Calculated properties

formula & symmetry & system & theory & remark & result \\
\hline
(3 NH$_2$ + 1 NH$_3$) per 4 top Al atoms on AlN(0001) & - & bis(tert-butylimido)bis(dimethylamido)molybdenum adsorbed, 10 Pa gas pressure, 1.00 nm² cell & transition-state theory on HSE06-D3(BJ)//r²SCAN+rVV10 & not checked against measurements; crowded by its periodic images; the polar slab has an unscreened field & log₁₀ of the equilibrium fractional surface coverage of the undissociated molecule at 250 °C, reactions excluded -5.8 \\
an isolated pair of neutral Sc atoms & - & lowest electronic state found & scalar-relativistic r²SCAN & - & energy of the second-lowest electron configuration found relative to the lowest at r = 1.1 Å 0.69 eV; energy of the second-lowest electron configuration found relative to the lowest at r = 1.2 Å 0.39 eV; energy of the second-lowest electron configuration found relative to the lowest at r = 1.3 Å 0.24 eV; energy of the second-lowest electron configuration found relative to the lowest at r = 1.4 Å 0.15 eV; energy of the second-lowest electron configuration found relative to the lowest at r = 1.5 Å 0.08 eV; energy of the second-lowest electron configuration found relative to the lowest at r = 1.6 Å 0.10 eV \\
monoclinic hafnia & - & interstitial Ti atom, q = +4 & r²SCAN & such values missed their lab check & O 1s binding energy shift relative to defect-free bulk in the initial-state approximation (single atom 4.4 Å from the defect centre) 1.23 eV \\
cubic calcium fluoride & Fm$\bar{3}$m & fluorite structure, uniaxial tension along [110], all other stress components relaxed & RPBE & the same calculation in r2SCAN missed its lab check; in r2SCAN an instability sets in before the peak & ideal tensile strength (first maximum of the true stress) 7.30 GPa \\
a-InGaZnO$_4$ at a low density of 5.24 g/cm³ & - & Ga atom (bonded to 4 O; 3.46 Å from the defect) at an O vacancy holding one H (charge -1; as H on metal; the missing O was bonded to 2 In and 1 Ga; nearest metals In at 1.6 Å, In at 2.0 Å, In at 2.9 Å, In at 3.5 Å and Ga at 3.5 Å) & r²SCAN & such values missed their lab check; a learned potential made the glass; metals trap two of the electrons, and in HSE06 such forms are almost never as stable as charge +1 & ⁷¹Ga quadrupolar coupling constant C_Q 16.1 MHz; η (EFG) 0.61 \\
gas-phase dissociative ionization e⁻ + SiH2(py) → SiH2 + pyridine⁺ + 2 e⁻ & - & py: pyridine & r²SCAN-D4//ωB97X-D3(BJ) & not checked against measurements & thermochemical threshold at 0 K 10.35 eV \\
gaseous Ta(OEt)3 & - & name: triethoxotantalum & ωB97M-V//ωB97X-D3(BJ) & - & cation relaxation energy (E$_{relaxed}$ − E$_{neutral}$ geometry) -0.15 eV \\
surface reaction IrH* → Ir* + H* on the Al/Ir-terminated IrAl(110) surface & - & - & r²SCAN+rVV10//rev-vdW-DF2 & the same calculation in rev-vdW-DF2 missed its lab check & activation barrier relative to the adsorbed reactant 0.01 eV \\
β-silicon nitride & P6$_3$/m & Hf atom occupying a Si lattice site, neutral charge state & HSE & its small supercell probably lowers the symmetry & interatomic separation r(Hf-N) for the 3 N atoms closest to Hf 1.97 Å; Hf–N bond-stretching force constant (3 nearest N neighbours) 20.2 eV/Å²; Hf–N distance (4th nearest N atom) 1.99 Å; k$_{stretch}$(Hf–N) for the 4th nearest N 18.2 eV/Å² \\
dissociation of adsorbed CH$_2$NH$_2$ into adsorbed CH$_2$NH and H on the Al/Sc-terminated Al$_3$Sc(111) surface & - & - & r²SCAN+rVV10//rev-vdW-DF2 & not checked against measurements & ΔE$_r$ (each adsorbed species calculated separately) -0.65 eV \\
gas-phase RuCl(CO)$_3$ fragmentation yielding RuCl(CO)$_2$ and CO & - & - & ωB97M-V//ωB97X-D3(BJ) & not checked against measurements & bond cleavage energy at 0 K 1.17 eV \\
F_O in amorphous In-Zn oxide (In:Zn = 2:1) & - & O site, d(O–Zn) = 1.89, 1.98 Å and d(O–In) = 2.15, 2.18 Å in the pristine structure & HSE & a learned potential made the glass; not checked against measurements; one site in one model & O-vacancy filling reaction energy vs. ½F$_2$ (q$_{empty}$ = +2, q$_{filled}$ = +1, E$_F$ at CBM, favorable below zero) -3.22 eV \\
α-quartz SiO2(10-10) with 7.6 vicinal silanols per nm² & - & Si atom (in C3H9Si; bonded to 3 C, and to O of the surface) of the adsorbed product of the step O-H* + SiMe3(NMe2) → O-SiMe3* + HNMe2, 0.76 nm⁻² coverage & r²SCAN ΔSCF on r²SCAN+rVV10 geometries & its lab check passed, but had no case like this; the product may have lower forms & Si 2p3/2 BE (vs. E$_{vac}$ of the adsorbate-free surface, one-point calibration to experiment) 106.55 eV; ΔE$_B$(Si 2p3/2) relative to the substrate line -2.24 eV; Si 2p3/2 core-level shift excluding final-state screening, relative to the same line of the substrate -2.02 eV; final-state term of ΔE$_B$(Si 2p3/2) relative to the substrate peak -0.22 eV \\
the gas-phase reaction Al(N(CH3)2)Br2 → Al(CH3NCH2)Br2 + H & - & - & optB88-vdW//PBE0-D3(BJ) & not checked against measurements & Δ$_r$H(298 K) 371.5 kJ mol⁻¹ \\
aqueous conversion of [Mn(NH3)(OH)(H2O)4]²⁺ (octahedral, quintet) to [Mn(NH3)(OH)(H2O)3]²⁺ (square pyramidal, quintet) & - & balanced with H2O(l) & PBE0-D3(BJ)/SMD//B3LYP-D4 with no outer waters & not checked against measurements & standard free energy change ΔG° at 25 °C 17.9 kJ mol⁻¹ \\
Si(111), with one H on each top Si atom, after adsorbing 0.9 HCl per nm² & - & 1.15 nm² cell & rev-vdW-DF2//r²SCAN+rVV10 & a rebuilt layer, which a real surface needn't reach; r2SCAN+rVV10 missed its lab check on level shifts & change in vacuum level on surface modification, aligned to the potential in the slab interior 0.31 eV \\
reaction Si(CH3)(OCH(CH2N(CH3)2)(CH3))* → SiOCH(CH2N(CH3)2)(CH3)* + CH3* on Cu(111) & - & - & RPBE//rev-vdW-DF2 & - & activation barrier relative to the adsorbed reactant 1.41 eV \\
single H$_2$S molecule on freestanding monolayer h-BN with a pore formed by removing one N atom and its three neighbors and replacing the 6 edge atoms with O & - & at the transition state for permeation & r²SCAN+rVV10 & - & computed gap between the highest occupied and lowest unoccupied states at Γ for a sheet supercell of 68 atoms 3.50 eV \\
isolated system of one neutral nitrogen atom and one neutral zinc atom & - & lowest-energy electronic solution found, head-on encounter, energy as E$_{CM}$ & scalar-relativistic LDA & not checked against measurements & r$_{min}$ at 1000 eV 0.3749 Å; r$_{min}$ at 3000 eV 0.2319 Å \\
the gas-phase ion-pair formation e⁻ + NiCp(allyl) → Ni(allyl)⁺ + Cp⁻ + e⁻ & - & - & r²SCAN-D4//ωB97X-D3(BJ) & not checked against measurements & thermochemical threshold at 0 K 9.13 eV \\
isolated system of one neutral aluminum atom and one neutral cadmium atom & - & lowest-energy electronic state found & scalar-relativistic r²SCAN & - & highest occupied one-electron energy level at an internuclear separation of 0.5 Å -6.22 eV; highest occupied one-electron energy level at an internuclear separation of 0.6 Å -6.07 eV; highest occupied one-electron energy level at an internuclear separation of 0.7 Å -6.46 eV; highest occupied one-electron energy level at an internuclear separation of 0.8 Å -5.49 eV; highest occupied one-electron energy level at an internuclear separation of 0.9 Å -5.68 eV; highest occupied one-electron energy level at an internuclear separation of 1 Å -5.65 eV \\
amorphous In-Ga mixed oxide with a molar In-to-Ga ratio of 1:2 & - & Ga atom (bonded to 5 O; to 4 O without the defect; 3.76 Å from the defect) at an O vacancy (charge 0; the missing O was bonded to 1 In and 3 Ga; nearest metals In at 1.8 Å, Ga at 1.9 Å, Ga at 2.3 Å, Ga at 2.3 Å and Ga at 3.2 Å) & r²SCAN & such values missed their lab check; a learned potential made the glass & ⁷¹Ga quadrupolar coupling constant C_Q -8.9 MHz; η (EFG) 0.23 \\
CuCl$_2$(001) & - & ligand transfer Cl* + HCOOH → HCOO* + HCl, which hands HCOO to a top Cu atom (originally bonded to 4 Cl), 1.67 nm² surface cell & RPBE//r²SCAN+rVV10 & r2SCAN+rVV10 missed its lab check on barriers; a lower magnetic state may exist; its electronic state is in doubt; the saddle may be that of another motion & E(TS) − E(adsorbed state) 1.65 eV; transition-state energy relative to the separated reactants 1.74 eV; transition-state energy relative to the adsorbed products 0.64 eV; largest cumulative energy rise from any state to a later one on the reaction and desorption pathway 1.74 eV \\
cubic nickel monoaluminide & Pm$\bar{3}$m & Fe atom occupying a Ni lattice site & RPBE + defect scattering theory & not checked against measurements; it's magnetic in only some functionals & residual resistivity per atomic percent in the dilute limit 4.31 μΩ cm per at.% \\
clean Ru(0001) surface & - & reaction CoCp(CO)2 → Co(C5H5)(CO)* + CO* (CoCp(CO)2 = dicarbonyl(cyclopentadienyl)cobalt) at a full inhibitor layer of (dimethylamino)trimethylsilane (bound by SiMe3(NMe2) → SiC5H14N* + ½ H2; 1.9 per nm²), less one molecule per cell,, 1.57 nm² supercell & r²SCAN+rVV10 & - & reacting Co···C separation at the transition state 2.21 Å; reacting Co···Ru separation at the transition state 2.53 Å; reacting C···Ru separation at the transition state 1.88 Å \\
amorphous mixed oxide of indium, gallium and zinc in the atomic proportions 2:1:1 & - & defects: none & r²SCAN ΔSCF & such values missed their lab check; a learned potential made the glass & change in the mean binding-energy difference O 1s less In 3d (relative to crystalline In2O3, highest of 7 quenched samples) 0.09 eV; 1σ scatter of the shift in mean BE(O 1s) − mean BE(In 3d) over 7 quenched structures 0.04 eV; change in the mean binding-energy difference O 1s less Zn 2p (relative to crystalline ZnO, mean over 7 quenched samples) -0.45 eV; change in the mean binding-energy difference O 1s less Zn 2p (relative to crystalline ZnO, lowest of 7 quenched samples) -0.56 eV; change in the mean binding-energy difference O 1s less Zn 2p (relative to crystalline ZnO, highest of 7 quenched samples) -0.26 eV; 1σ scatter of the shift in mean BE(O 1s) − mean BE(Zn 2p) over 7 quenched structures 0.09 eV \\
elementary step SiH$_2$Br* + * → SiHBr* + H* on Mo(110) & - & - & optB88-vdW//rev-vdW-DF2 & not checked against measurements & ΔE$_r$ (each adsorbed species calculated separately) -0.43 eV \\
V_O near the a-Al$_2$O$_3$/a-InGaZnO$_4$ interface & - & 1.2 angstroms inside the Al$_2$O$_3$ (amorphous) from interface 1 & HSE & one site in one model; a metastable level; includes a wider rearrangement of the stack; this method missed its lab check & ε(+1/0) − E$_{VBM}$, a-InGaZnO$_4$ 2.37 eV \\
gas-phase dissociative ionization e⁻ + Ru(allyl)2(CO)2 → Ru(allyl)2(CO)⁺ + CO + 2 e⁻ & - & - & r²SCAN-D4//ωB97X-D3(BJ) & not checked against measurements & thermochemical threshold at 0 K 8.71 eV \\
gas-phase reaction HfCl4 + Si(OH)(CH3)(OSiH3)2 → Hf(OSi(CH3)(OSiH3)2)Cl3 + HCl & - & second reactant: a molecular model of a silanol beside a methyl; surface modeled: a low-k organosilicate & ωB97X-D3(BJ) & another of the model's groups binds in the highest saddle, which may lie too low & activation entropy at 298 K and 1 bar relative to the separated reactants on the singlet surface -211.6 J/(mol K); zero-point energy correction to the activation enthalpy from separated reactants (singlet pathway) -4.9 kJ mol⁻¹ \\
amorphous In-Ga-Zn oxide (In:Ga:Zn = 1:3:6) & - & Zn atom (bonded to 4 O; 3.85 Å from the defect) at an O vacancy holding two H (charge 0; as two H on metals; the missing O was bonded to 1 In, 1 Ga and 1 Zn; nearest metals Ga at 2.2 Å, Zn at 2.2 Å, In at 2.3 Å, Zn at 3.3 Å and Zn at 3.5 Å) & LAK on r²SCAN geometries & such values missed their lab check; a learned potential made the glass & C_Q(⁶⁷Zn) 24.3 MHz \\
amorphous mixed oxide of indium, gallium and zinc in the atomic proportions 1:1:2 & - & O atom (bonded to 1 Ga and 3 Zn; 3.42 Å from the defect) at interstitial H (charge -1; as a hydroxyl; nearest metals Zn at 2.3 Å, Zn at 2.4 Å, In at 2.5 Å, Zn at 2.8 Å and Zn at 3.1 Å) & HSE06 on r²SCAN geometries & such values missed their lab check; a learned potential made the glass; metals trap two of the electrons, and in HSE06 such forms are almost never as stable as charge +1 & ¹⁷O quadrupolar coupling constant C_Q 2.17 MHz \\